Calculated properties

GFN1-xTB (tight binding) predicts that Al7As3P4 [Cm] has a bulk modulus B_0 of 69 GPa.
r2SCAN gives AsO8PSb2 [C2] (remark: doubtful: it includes the strain energy of another functional's geometry) an E_f of -1.7 eV per atom.
PBE predicts that Li3Ga [Fm-3m] has an elastic tensor component C33 of 34.95 GPa, an elastic tensor component C44 of 30.14 GPa and a polycrystalline Poisson's ratio ν (Hill average) of 0.235.
HSE06@PBE predicts that Al6NP5 [P31m] (biaxially strained by +1.2% in the (0001) plane) has a calculated minimum direct band gap of 2.387 eV.
PBE predicts that C6HfTa4W [P3m1] has a density of states N(E) averaged over approximately E_F ± 0.4 eV of 0.317 states/eV per atom.
PET-MAD-S 1.6 (machine-learned potential) gives HZO [P-4m2] (under biaxial strain of -2.25% in the (001) plane, other dimensions fixed) an elastic strain energy of 22.69 meV per atom and an average in-plane normal stress (+ tensile, − compressive) of -15.11 GPa.
PBEsol+SOC gives a sheet of TiBr2 an electron affinity (EA) of 4.1 eV.
Stillinger-Weber (force field) gives Hg4SSe2Te [P3m1] an elastic tensor component C44 of 16.50 GPa, a polycrystalline Poisson's ratio ν (Hill average) of 0.348, a longitudinal wave velocity of the polycrystalline aggregate of 3.013 km/s, a transverse elastic wave velocity in the polycrystal of 1.456 km/s and a Debye temperature from elastic constants of 159.3 K.